DFT results

Calculations on ordered AlSe0.5S0.5 in No. 31 with GGA-PBE yield a volume of 25 Å³/atom. Calculations on Sn2GeSi in Pm with rev-vdW-DF2 yield a volume of 29 Å³/atom. Calculations on hexagonal LaCl3 in No. 176 with MACE-MPA-0 (machine-learned potential) yield a volume of 27 Å³/atom. Calculations on PtPd2NiSi4 in No. 6 with GGA-PBEsol yield a volume of 14 Å³/atom. Calculations on NbTiO4 in Cmmm with r²SCAN yield a volume of 11 Å³/atom. With PET-MAD-S 1.6 (machine-learned potential), we obtain for Ca3SiGe5 in R3 (-2.4% biaxial strain in the (0001) plane) a volume of 22 Å³/atom. With GFN1-xTB (tight binding), we obtain for SiSn in Imm2 (-2% uniaxial strain along [100]) a volume of 27 Å³/atom. Calculations on Fe2CoMn in No. 123 with GGA-PBEsol (remark: doubtful) yield a volume of 10 Å³/atom. With DFT-LDA, we obtain for TaP in No. 109 a volume of 15 Å³/atom. With GGA-PBEsol, we obtain for C5Si in No. 156 ((0001) in-plane biaxial strain of +0.75%) a volume of 7 Å³/atom. Calculations on gamma TiAl with rSCAN yield a volume of 16 Å³/atom. Calculations on RuPt4 in No. 139 with SevenNet-0 (machine-learned potential) yield a volume of 15 Å³/atom.